DFT results

Q: What does r2SCAN+rVV10 give for Pb3Ni2S5 (Cmmm, orthorhombic)?
A: The atomic volume is 21.1 Å³ per atom.